## shorted capacitor of wurtzite Al0.67Sc0.33N (0001) on Pt(111) and under Al(111), 8 cation planes thick, ordered alloy with zigzag chains of the rarer cation, fcc Pt and fcc Al strained to fit the film, abrupt single-domain model
r2SCAN+rVV10 results
remark: not checked against measurements
lower principal strain of the bottom electrode to fit the film (positive if tensile): 1.3 %
higher principal strain of the bottom electrode to fit the film (positive if tensile): 1.8 %
lower principal strain of the top electrode to fit the film (positive if tensile): 0.0 %
higher principal strain of the top electrode to fit the film (positive if tensile): 0.5 %